With r2SCAN+rVV10, we obtain for I-42d ZnSiAs2(100) on P21/m HfSe3(001) a work of interfacial separation of 0.18 J/m2, a smallest cross-interface atomic separation of 3.58 angstrom and an interfacial dipole shift of -0.01 eV. Calculations on Tl(0001) on B2O3(01−11) (trigonal boria structure) with r2SCAN+rVV10 with HSE06 band edges yield an electron injection barrier of 2.40 eV. With a dielectric-dependent hybrid + SOC, we obtain for a PbSnO3/LaScO3 heterostructure on LaScO3(001) an E_v(PbSnO3) - E_v(LaScO3) of 0.662 eV, a theoretical band gap E_g of PbSnO3 of 3.004 eV and a theoretical band gap E_g of LaScO3 of 6.168 eV. Calculations on Co (0001) (P63/mmc) on top of GaN (0001)A (P63mc) with r2SCAN+rVV10 (remark: this method failed a lab check: work of separation) yield a work of interfacial separation of 3.18 J/m2. Calculations on WNi4 on Si (001) with r2SCAN yield an interfacial energy per unit area (γ_int) of -0.33 J/m2. Calculations on TiSi3 on amorphous ZrO2 with r2SCAN (remark: a learned potential made the glass; this method failed a lab check: effective work function on HfO₂) yield an effective work function (EWF) of 4.024 eV. Calculations on the NbRu–amorphous ZrO2 interface with r2SCAN (remark: a learned potential made the glass; this method failed a lab check: effective work function on HfO₂) yield an effective work function (EWF) of 4.028 eV. With r2SCAN+rVV10 with HSE06 band edges, we obtain for Hf(0001) on NaF(001) (rock salt structure) an electron injection barrier of 2.30 eV.